Relaxed structures from a DFT study of a free-standing (-101) film of 8 cation layers cut from monoclinic (P21/c) ZrO2; with 3 × (O replaced by 2 F) on each face per 35 Å² cell

They can include metastable forms, forms that only their symmetry keeps from distorting, and reference structures, such as a clean host or a free molecule. Many lattices were held, and may come from another functional. Learned potentials proposed many of the starting structures, and made any amorphous part.

A film (12 F, 26 O and 16 Zr atoms), relaxed in r2SCAN+rVV10:
54
Lattice="5.2336 0 0 0 6.7597 0 0 0 32.6" pbc="T T F"
F 2.726 2.014 6.994
F 5.184 2.888 7.195
Zr 1.467 2.663 8.27
F 2.145 4.679 8.284
O 1.45 0.809 9.176
F 4.673 5.313 9.235
F 3.959 1.099 9.379
Zr 2.809 6.106 9.652
O 0.623 3.032 10.158
F 3.086 4.07 10.627
Zr 0.24 1.09 10.954
O 1.291 5.882 11.115
Zr 5.022 4.354 11.435
O 3.943 6.363 11.428
O 4.444 2.395 12.182
O 1.797 1.319 12.253
O 1.307 4.134 13.039
Zr 2.398 6.105 12.992
O 3.86 4.595 13.337
Zr 2.822 2.631 13.44
O 3.399 0.667 14.183
O 0.777 6.339 14.227
Zr 0.186 4.366 14.909
O 1.247 2.396 15.035
O 3.952 2.861 15.309
Zr 5.007 0.887 15.456
O 4.412 5.669 16.148
O 1.794 4.602 16.184
Zr 2.389 2.624 16.874
O 1.337 0.649 17.021
O 3.865 1.113 17.297
Zr 2.803 5.903 17.424
O 0.779 2.844 18.144
O 3.393 3.93 18.101
Zr 0.206 0.877 18.888
O 1.238 5.68 18.995
Zr 5.008 4.162 19.342
O 3.915 6.134 19.298
O 4.42 2.187 20.069
O 1.83 1.121 20.158
O 1.332 3.903 20.886
Zr 2.39 5.91 20.9
O 3.892 4.374 21.223
Zr 2.877 2.409 21.382
F 0.409 6.217 21.669
O 3.196 0.478 22.198
Zr 0.223 4.18 22.665
F 1.582 2.644 23.067
O 4.268 2.6 23.101
F 2.022 5.105 23.062
Zr 4.228 0.759 23.97
F 4.5 5.39 24.015
F 0.848 0.655 24.419
F 3.341 1.063 25.606

A film (12 F, 26 O and 16 Zr atoms), relaxed in r2SCAN+rVV10:
54
Lattice="5.2336 0 0 0 6.7597 0 0 0 32.3" pbc="T T F"
F 2.777 2.019 6.994
F 5.229 2.89 7.152
Zr 1.496 2.668 8.247
F 2.165 4.688 8.251
O 1.469 0.812 9.15
F 4.692 5.317 9.202
F 3.979 1.101 9.353
Zr 2.829 6.109 9.622
O 0.643 3.035 10.131
F 3.106 4.07 10.593
Zr 0.259 1.09 10.926
O 1.311 5.882 11.086
Zr 5.04 4.356 11.407
O 3.963 6.364 11.399
O 1.816 1.32 12.226
O 4.462 2.397 12.154
O 1.326 4.135 13.011
Zr 2.417 6.106 12.963
O 3.879 4.595 13.309
Zr 2.841 2.632 13.412
O 3.418 0.667 14.155
O 0.795 6.34 14.198
Zr 0.205 4.367 14.881
O 1.267 2.397 15.008
O 3.972 2.862 15.28
Zr 5.027 0.888 15.428
O 4.432 5.67 16.12
O 1.814 4.603 16.156
Zr 2.41 2.625 16.847
O 1.355 0.651 16.994
O 3.883 1.116 17.267
Zr 2.822 5.906 17.394
O 0.801 2.845 18.12
O 3.414 3.932 18.074
Zr 0.225 0.881 18.863
O 1.263 5.678 18.966
Zr 5.034 4.167 19.312
O 3.942 6.138 19.265
O 1.845 1.117 20.123
O 4.433 2.193 20.05
O 1.346 3.908 20.875
Zr 2.424 5.918 20.87
O 3.926 4.39 21.189
Zr 2.875 2.422 21.35
F 0.486 6.201 21.672
O 3.259 0.48 22.147
Zr 0.21 4.166 22.65
F 1.361 2.415 22.926
O 4.084 2.704 23.129
F 2.074 4.962 23.066
Zr 4.103 0.85 24.036
F 4.782 5.594 24.018
F 2.59 0.619 25.115
F 0.133 1.499 25.306
